r2SCAN+rVV10 run on Rb2SnSeS2 (C2/m) finished: EFG tensor eigenvalue Vzz for Sn = -13.8 ×10²¹ V/m², EFG asymmetry parameter η at the Sn site = 0.84, EFG tensor eigenvalue Vzz for Se = 39.1 ×10²¹ V/m², EFG asymmetry parameter η at the Se site = 0.03
r2SCAN+rVV10 run on Y3Se2S2 (C2/m) finished: EFG tensor eigenvalue Vzz for Se = -1.88 ×10²¹ V/m², EFG asymmetry parameter η at the Se site = 0.40, EFG tensor eigenvalue Vzz for S = -1.27 ×10²¹ V/m², EFG asymmetry parameter η at the S site = 0.72, magnitude of CQ(S) = 2.13 MHz, S NQR frequency ν_NQR (highest line) = 1.15 MHz
DFT (r2SCAN) run on Cu2HfGa (P6_3/mmc) finished: EFG tensor eigenvalue Vzz for Cu = -0.64 ×10²¹ V/m², EFG asymmetry parameter η at the Cu site = 0.00, magnitude of CQ(Cu) = 3.39 MHz, Cu NQR frequency ν_NQR (highest line) = 1.69 MHz, EFG tensor eigenvalue Vzz for Hf = -4.55 ×10²¹ V/m², EFG asymmetry parameter η at the Hf site = 0.00
DFT (r2SCAN) run on LiSr3IrO6 (C2/c) finished: EFG tensor eigenvalue Vzz for Li = -0.10 ×10²¹ V/m², EFG asymmetry parameter η at the Li site = 0.89, magnitude of CQ(Li) = 0.097 MHz, Li NQR frequency ν_NQR (highest line) = 0.054 MHz